Calculated properties

orthorhombic In1 N3 Sc2 (space group Pmmn, orthorhombic), (0 1 0) face, 4.5 Å film / r²SCAN+SOC / computed direct gap E<sub>g</sub>,dir 1.973 eV
rhombohedral Li1 Nb1 O2 (space group R3m, rhombohedral) / HSE06 / computed direct gap E<sub>g</sub>,dir 2.485 eV
monoclinic Au1 Bi1 Se3 Sr1 (space group P2<sub>1</sub>/m, monoclinic), (0 1 0) face, 12.2 Å film / HISS / computed direct gap E<sub>g</sub>,dir 2.040 eV
orthorhombic Bi1 In1 Se3 (space group Pnma, orthorhombic), (1 0 0) face, 9.8 Å film / HSE06 / computed direct gap E<sub>g</sub>,dir 1.576 eV
cubic Cd1 Po1 (space group F-43m, cubic), (1 1 0) face, 9.5 Å film / HSE06 / computed direct gap E<sub>g</sub>,dir 1.358 eV
rhombohedral F6 Pd1 Zn1 (space group R-3, rhombohedral), (11-20) face, 7.5 Å film / r²SCAN+D3(BJ) / computed direct gap E<sub>g</sub>,dir 0.777 eV
trigonal Pb2 S1 Sn1 Te2 (space group P3m1, trigonal), (11-20) face, 6.6 Å film / HISS / computed direct gap E<sub>g</sub>,dir 1.288 eV
orthorhombic Ga2 In1 Sb3 (space group Cmc2<sub>1</sub>, orthorhombic), (1 1 0) face, 8.6 Å film / HISS / computed direct gap E<sub>g</sub>,dir 1.927 eV